Computed values

NaLiCo2O4 (Pmm2) by PBEsol -> E_f -1.4 eV atom⁻¹
Ba2FeNbO6 (P4/mmm), +3% biaxial strain in the (001) plane, other dimensions held by LDA+U (remark: not the ground state) -> density of states N(E) averaged over approximately EF ± 0.2 eV 0.045 states/eV per atom, spin polarisation of the electronic states near the Fermi level 49.91 %, largest atomic spin magnetic moment 4.239 μ_B, total energy per atom referenced to zero strain 28.10 meV per atom, average of the two in-plane principal stresses (tension taken as positive) 11.02 GPa
HfNb3S8 (Cmmm) by PBE -> E_f -1.1 eV atom⁻¹
MnAl (Pm-3m) by PBE -> density of states N(E) averaged over approximately EF ± 0.2 eV 0.978 states/eV per atom, avg. Fermi velocity vF 2.833 10⁵ m/s, spin polarisation of the electronic states near the Fermi level -83.39 %, largest atomic spin magnetic moment 1.811 μ_B; vs experiment: MnAl (τ, P4/mmm): ordered moment = 1.94 μB (for Mn)
PbAl2SnO6 (R32) by PBEsol -> volume per atom 11 Å^3/atom
ZrHfN2 (P4/mmm) by PBE (remark: doubtful: it includes the strain energy of another functional's geometry) -> E_f -1.7 eV atom⁻¹
HfSiO (P4/nmm) by PBE (remark: doubtful) -> density of states N(E) averaged over approximately EF ± 0.2 eV 0.145 states/eV per atom
TaNbBi2 (Imm2) by LDA -> softest optical mode frequency at q = 0 (negative if unstable) 81.63 cm⁻¹
CsLaS2 (R-3m), +1% biaxial strain in the (0001) plane by PBEsol -> calculated band gap 2.4 eV
CuTe2I (P21/c) by r²SCAN+D3(BJ) -> minimum first-shell distance around Cu 2.538 angstrom, distance from copper to the furthest atom in its first coordination sphere 2.637 angstrom
MgZnSSe (P3m1) by GW (G₀W₀@PBE) -> calculated band gap 3.3 eV
NaMn4SbO7 (Cmc21) by PBE+U -> largest atomic spin magnetic moment 4.550 μ_B